DFT results

* monoclinic Hf5ZrN5 in C2/m, neutral Hf vacancy defect (site 3 of 3), 33-atom host supercell: r²SCAN+SOC density of states within about 0.4 eV of the Fermi energy 0.337 states/eV per atom
* orthorhombic Ta3Pd in Cmmm: r2SCAN density of states within about 0.2 eV of the Fermi energy 0.931 states/eV per atom, average v_F 4.154 10⁵ m/s
* trigonal In2GaPSb2 in P3m1: PBEsol elastic stiffness c44 23.19 GPa, VRH Poisson's ratio 0.288, empirically predicted hardness H_V 3.819 GPa, v_L (polycrystal) 3.970 km s⁻¹, speed of sound (shear waves, polycrystal) 2.165 km s⁻¹, Θ_D (elastic) 232.8 K
* rhombohedral VHf2TaC4 in R-3m, (11-20) slab, film thickness 7.9 Å: HSE06 workfunction 3.71 eV
* Pt5Pd2Zn in C2/m: AM05 density of states within about 0.4 eV of the Fermi energy 1.007 states/eV per atom
* orthorhombic Hf3Zr3CN5 in Pmm2: HISS density of states within about 0.4 eV of the Fermi energy 0.212 states/eV per atom
* triclinic KNa2YBrCl5 in P1: HSE06 average distance d_avg from Br to the 4 nearest atoms 3.028 Å
* hexagonal Sc3Pd2In3 in P-62m, (10-10) slab, film thickness 12.8 Å: optB88-vdW workfunction 3.82 eV